First-principles data

Within r2SCAN, MgNi₂In₂ (P2₁/m, #11) is found to have a resistivity × MFP, worst axis of 16.8 ×10⁻¹⁶ Ω m². Within r2SCAN, BaMg₂AuGa (I4mm, #107) is found to have a gallium 4p occupation number per atom of 3.5 and a centroid of the occupied Ga 4p PDOS (E_F = 0) of -1.47 eV. Ca₂Sn₃ (Cmce, #64) was studied in r2SCAN, where its hyperbolic bandwidth equals 1.02 eV and its mean imaginary part of the interband dielectric function from 800 to 2500 nm equals 25. Within r²SCAN+rVV10, NpGe₂F₈ (C2/m, #12) is found to have a total magnetic moment per atom of 0.27 μB/atom. ordered Sr₀.₅Ca₀.₅ZnGa (P3̄m1, #164) was studied in r2SCAN, where its unscreened Drude plasma frequency ħω_p equals 3.92 eV, its minimum unscreened plasma energy over polarizations equals 3.86 eV, its position of the lowest plasmon resonance equals 12.22 eV, its −ε_1/ε_2 at 633 nm equals 0.33, its percentage of solar radiation absorbed by an opaque slab equals 42 % and its fraction of daylight transmitted by a 10-nm-thick film equals 27 %. Within r2SCAN, beta-PbAlO(BO₃) is found to have a hole mass along the b-axis of 0.91 m_e, a hole effective mass along c of 1.4 m_e and an effective hole mass parallel to a of 2.4 m_e. Within r2SCAN, Co3NiP4 (Pm) is found to have a formation energy per atom of -0.46 eV per atom. Within r2SCAN, recoil-free γ-ray resonance absorption by ruthenium-99 in Na₂RuNbO₆ (P2₁/c, #14) is found to have a Ru isomer shift δ (vs. Ru metal) of 0.08 mm/s, a Ru quadrupole interaction eQV_zz of 0.03 mm/s, a zz component of the Ru electric-field-gradient tensor in its principal axis system of 0.39 ×10²¹ V/m² and an EFG asymmetry (Ru) of 0.64.